First-principles data

## 5-layer stack of WS2 in AbA BcB CaC AbA BaB stacking, stacking sequence read from the bottom up, capital letters denote anions
rev-vdW-DF2 results
remark: not checked against measurements
vertical distance between the adjacent surface atomic planes of layers 1 and 2, counted from the bottom: 3.051 Å
vertical distance between the adjacent surface atomic planes of layers 2 and 3, counted from the bottom: 3.050 Å
vertical distance between the adjacent surface atomic planes of layers 3 and 4, counted from the bottom: 3.050 Å
vertical distance between the adjacent surface atomic planes of layers 4 and 5, counted from the bottom: 3.056 Å

## 5-layer stack of BN in Ab Bc Ca Bc Ca stacking, stacking sequence read from the bottom up, capital letters denote anions
r²SCAN+rVV10 results
vertical distance between the adjacent surface atomic planes of layers 1 and 2, counted from the bottom: 3.277 Å
vertical distance between the adjacent surface atomic planes of layers 2 and 3, counted from the bottom: 3.263 Å
vertical distance between the adjacent surface atomic planes of layers 3 and 4, counted from the bottom: 3.261 Å
vertical distance between the adjacent surface atomic planes of layers 4 and 5, counted from the bottom: 3.275 Å

## 4L-MoS2 in the AbA-BcB-CbC-BaB configuration, stacking sequence read from the bottom up, capital letters denote anions
r²SCAN+rVV10 results
vertical distance between the adjacent surface atomic planes of layers 1 and 2, counted from the bottom: 3.099 Å
vertical distance between the adjacent surface atomic planes of layers 2 and 3, counted from the bottom: 3.112 Å
vertical distance between the adjacent surface atomic planes of layers 3 and 4, counted from the bottom: 3.099 Å

## 3-layer WSe2 nanosheet with mirror-symmetric AbA–BcB–AbA stacking, stacking sequence read from the bottom up, capital letters denote anions
rev-vdW-DF2 results
remark: not checked against measurements
vertical distance between the adjacent surface atomic planes of layers 1 and 2, counted from the bottom: 3.183 Å
vertical distance between the adjacent surface atomic planes of layers 2 and 3, counted from the bottom: 3.183 Å

## a stack of MoSe2, WSe2 and WSe2 (bottom to top) in AbA CaC AbA stacking, sites lettered from the bottom, anions in capitals, strained to a common lattice
r²SCAN+rVV10 results
remark: not checked against measurements
vertical distance between the adjacent surface atomic planes of layers 1 and 2, counted from the bottom: 3.263 Å
vertical distance between the adjacent surface atomic planes of layers 2 and 3, counted from the bottom: 3.280 Å